Within DFT-HSE06, a Be–vacancy defect pair (Be_B–V_N) in h-BN (P6_3/mmc, No. 194) (at the measured lattice, charge +1, spin 1/2, about Cs symmetry, nucleus: B with 3 N at 1.40 to 1.48 Å, 2.57 Å from the atom with the most spin, mean of 2 alike) (remark: this charge is never the stable one; in a test radical the isotropic part was over 25% off the all-electron value) is found to have a ¹¹B Fermi contact term A_iso of 7.35 MHz and a b(¹¹B) (A∥ = a + 2b) of 1.00 MHz.